DFT results

Compound	System	Theory	Remark	avg. ICOHP(N–Zr) before modification (intact back bonds, lifted surface N bound to 1 added S) [eV]	Mean ICOHP of unbroken N–Zr backbonds after surface modification (lifted surface N bound to 1 added S) [eV]
initially unpassivated ZrN(100) with sulfur adsorbed to an areal density of 19.1 atoms/nm²	periodic surface cell, 0.84 nm² in area	r2SCAN+rVV10	a rebuilt layer, which a real surface needn't reach; from a provisional projection; the slab may be too thin	-3.39	-3.38